| compound | case | method | remark | result |
|---|---|---|---|---|
| gas-phase protolysis Si(CH3)3(N(CH3)2) + N2H4 → Si(CH3)2(N(CH3)2)(NHNH2) + CH4 | - | transition-state theory with Eckart tunneling on ωB97M-V//ωB97X-D3(BJ) | this method missed its lab check on rates | log10 of the per-collision reaction probability at 100 °C in the high-pressure limit -32.7; log10 of the per-collision reaction probability at 200 °C in the high-pressure limit -27.1; log10 of the per-collision reaction probability at 300 °C in the high-pressure limit -23.4; log10 of the per-collision reaction probability at 400 °C in the high-pressure limit -20.8 |
| SiOCH model surface of methylated a-SiO$_{2}$ (2.8 Si-CH$_{3}$/nm², 1.4 OH/nm²) | reaction O-[C3H9Si]* + Ru(EtCp)2 → O-Ru(EtCp)* + [C3H9Si]EtCp (Ru(EtCp)2 = bis(ethylcyclopentadienyl)ruthenium) at a full inhibitor layer of hexamethyldisilazane (bound by SiMe3(NHSiMe3) + H* → SiC3H9* + SiC3H11N; 0.7 per nm²), 1.45 nm² cell, gas at 10 Pa | transition-state theory on HSE06-D3(BJ)//r2SCAN+rVV10 | not checked against measurements; from a constrained structure, not a true saddle; one patch of a glass that a learned potential made; the final products' energy is unknown; the slab may have a lower form; with estimated vibrations | log10 of the net rate per site in s⁻¹ at 150 °C, ignoring competing reactions -46.9; log10 of the net rate per site in s⁻¹ at 250 °C, ignoring competing reactions -38.2; log10 of the net rate per site in s⁻¹ at 350 °C, ignoring competing reactions -32.2 |